DFT results

monoclinic barium tantalum fluoride (BaTaF₇) (P2₁/m) by r²SCAN → heat of formation -3.8 eV atom⁻¹
Ti3MnRu2 (P4/mmm) by r²SCAN → heat of formation -0.6 eV atom⁻¹
tetragonal BaMg₂Ag₄ intermetallic (I4/mmm) by r²SCAN → heat of formation -0.2 eV atom⁻¹
cubic ZrTaMnFe intermetallic (F-43m) by r²SCAN → heat of formation 0.0 eV atom⁻¹
tetragonal La₆YSc intermetallic (P4/mmm) by r²SCAN → heat of formation 0.0 eV atom⁻¹
orthorhombic BaAu₂Al₃ intermetallic (Cmcm) by r²SCAN → heat of formation -0.5 eV atom⁻¹
monoclinic C₁₀H₈F₆N₈O (Cc) by r2SCAN+rVV10 → heat of formation -0.5 eV atom⁻¹
monoclinic calcium copper ruthenium oxide (Ca₂CuRuO₆) (C2) by r²SCAN → heat of formation -1.9 eV atom⁻¹
orthorhombic strontium copper germanide (SrCu₄Ge₂) (Cmmm) by r²SCAN → heat of formation -0.2 eV atom⁻¹
SrZnIn2 (Cmcm) by r²SCAN → heat of formation -0.4 eV atom⁻¹
AgZnGa3 (Cmcm) by r²SCAN → heat of formation 0.1 eV atom⁻¹
monoclinic rubidium terbium yttrium sulfide (Rb₃TbY₂S₆) (C2/m) by r2SCAN+rVV10 → heat of formation -2.2 eV atom⁻¹
monoclinic hafnium tin fluoride (HfSnF₆) (C2/m) by r²SCAN → heat of formation -3.4 eV atom⁻¹
rhombohedral Zr₂WCo₃ intermetallic (R-3m) by r²SCAN → heat of formation -0.1 eV atom⁻¹
tetragonal Ba₂CaAu intermetallic (P4mm) by r²SCAN → heat of formation -0.4 eV atom⁻¹
orthorhombic La₆AgGa₂ intermetallic (Immm) by r²SCAN → heat of formation -0.3 eV atom⁻¹